Simulation summary

With HSE06 hybrid DFT, we obtain for tetragonal V2Ir3Al (#123) a computed Eg of 0.0 eV.
Calculations on orthorhombic Cs3Au2Br (#71) (at 2 GPa) with LAK yield a computed Eg (direct) of 2.853 eV.
With r2SCAN meta-GGA, we obtain for tetragonal Cs2MgH4 (#139) (remark: without LO-TO splitting) a top zone-centre optical mode of 1051 cm^-1.
Calculations on trigonal AlBNP (#156) (at 15 GPa) with DFT (PBEsol) yield a mean atomic volume of 11 Å^3/atom.
Calculations on tetragonal BCl (#137) with PET-OMat-S+D3(BJ) (machine-learned potential) yield a lowest optical phonon frequency at Γ (imaginary shown as negative) of 25.87 cm^-1.
With EAM (force field), we obtain for monoclinic TiTaAl2 (#10) a lowest optical phonon frequency at Γ (imaginary shown as negative) of -63.55 cm^-1.
With r2SCAN meta-GGA, we obtain for Hf2AlN MAX phase (#194) a D(E) averaged from about 0.2 eV below to about 0.2 eV above EF of 0.332 states/eV per atom.
Calculations on rhombohedral CaNi4O8 (#166) (-0.5% uniaxial strain along [0001]) with r2SCAN meta-GGA yield a net magnetic moment μ of 0.2 Bohr magnetons per atom.
Calculations on trigonal HgSnS (#156) with SCAN+rVV10 (remark: doubtful: so small a gap may close between the k-points) yield a computed Eg of 0.1 eV.
Calculations on monoclinic SeOF2 (seleninyl difluoride) (#11) (at 1 GPa) with HSE06+D3 yield a computed Eg (direct) of 5.691 eV.
Calculations on tetragonal HfZrMoGa (#99) with DFT (PBEsol) yield an elastic constant C13 of 101.6 GPa, an elastic constant C33 of 191.4 GPa, an elastic constant C44 of 55.81 GPa, a direction-averaged Drude plasma frequency of 4.240 eV, an unscreened plasma energy in the basal plane of 4.596 eV and a free-carrier plasma energy in the c direction of 3.417 eV.
Calculations on rhombohedral Mn2CoMoO6 (#146) with MACE-MPA-0 (machine-learned potential) (remark: doubtful: it relaxed to a cell whose proportions differ from the given one's by over 8%) yield an elastic constant C11 of 122.9 GPa, an elastic constant C12 of 39.64 GPa, an elastic constant C13 of -10.59 GPa, an elastic constant C33 of 65.10 GPa and an elastic constant C44 of 8.15 GPa.